Computed values

r2SCAN run on V3BiO9 (C222_1) finished: D_calc = 4.22 g/cc, formation energy with respect to competing phases = 45 meV atom⁻¹, cohesive energy = 5.49 eV atom⁻¹
r2SCAN run on K3NaO (Cmcm) finished: D_calc = 1.21 g/cc, cohesive energy = 1.98 eV atom⁻¹
r2SCAN run on Na4Ba3Ge2N6 (C2/m) finished: D_calc = 4.90 g/cc, formation energy with respect to competing phases = 73 meV atom⁻¹, cohesive energy = 3.56 eV atom⁻¹
r2SCAN run on RuTiO4 (Cmmm) finished: D_calc = 5.59 g/cc, formation energy with respect to competing phases = 62 meV atom⁻¹, cohesive energy = 5.92 eV atom⁻¹